r2SCAN+rVV10 gives the band of the antisymmetric Mo-Cl stretch of Cl bonded to Mo (one mode per cell) at the reacting site before the step O-MoCl4* + SiH4 → O-MoHCl3* + SiH3Cl (earlier: MoCl5 binds at O-H and loses Cl as HCl) on α-cristobalite SiO2(101) with 4.9 single silanols per nm² (1.6 nm² cell) (remark: not checked against measurements) a surface-normal component of the infrared intensity per cell of 0.4 km/mol.
PBEsol predicts that the band of the bend of OH bonded to two Ga (mixed with the Ga-O stretch of OH bonded to Ga; the 6th highest in wavenumber of 6 such; 2 modes per cell) on hydroxylated (010)-oriented β-Ga₂O₃ surface with 5.8 × 10¹⁴ terminal and 5.8 × 10¹⁴ bridging OH per cm² (1.4 nm² cell) (remark: not checked against measurements) has a surface-normal component of the infrared intensity per cell of 12 km/mol.
PBEsol gives the band of the bend of OH bonded to two Zn (one mode per cell) at the reacting site after the step O-H* + O-MoO2Cl* → (O)2MoO2* + HCl (earlier: MoO2Cl2 binds at O-H and loses Cl as HCl) on amorphous InGaZnO₄ surface with 6.9 OH groups per nm² (1.2 nm² cell) (remark: not checked against measurements; one small patch, and a learned potential made the glass; the product may have lower forms; rough, from few k-points) an IR intensity per cell summed over both in-plane directions of 170 km/mol.
rev-vdW-DF2 gives the band of the rock of CH3 bonded to Mo and Si (the 3rd highest in wavenumber of 3 such; one mode per cell) at the reacting site after the step SiMe3(NMe2) → SiMe3* + NMe2* on Mo(110) (clean) (1.1 nm² cell) (remark: not checked against measurements; the product may have lower forms) a surface-normal component of the infrared intensity per cell of 0.0 km/mol.